When half-Heusler TiPtSn is calculated with r²SCAN+SOC (remark: The undoped crystal's own electrons and holes change the coefficient by 10 μV/K or more up to 10¹⁸ per cm³ at 600 K and up to 10¹⁹ at 900 K, and the second set's often at heavier doping and lower temperature too. Those values hang on the gap, and on giving electrons and holes the same relaxation time), the relaxation-time-normalized electrical conductivity of the undoped crystal at 600 K is 0.0029 ×10¹⁸ per Ω m s and the relaxation-time-normalized electrical conductivity of the undoped crystal at 900 K is 0.091 ×10¹⁸ per Ω m s. When the silver scandium zirconium sulfide Ag₂Sc₂ZrS₆ [P3̄1m] is calculated with HSE06+SOC, the undoped conductivity σ along lattice vector a divided by scattering time τ at 900 K is 0.00044 ×10¹⁸ per Ω m s and the undoped electrical conductivity over relaxation time along the c axis at 900 K is 0.00048 ×10¹⁸ per Ω m s.